Simulation summary

r²SCAN run on an O vacancy near the interface of SiO2 on the polar faces of 4H-SiC (model 4), 5.1 Å into the amorphous SiO2 from interface 1, the Si face, (0001), of 4H-SiC against SiO2, total charge 0, reaction: Si-Si + a free H atom → Si• + H-Si, or a bridge of H (remark: one path at one site in one model; may include a change elsewhere in the stack; not checked against measurements) finished: transition-state energy with respect to the separated neutral site and free H atom = -0.03 eV, E_fin relative to the isolated neutral site and a free H atom = -2.42 eV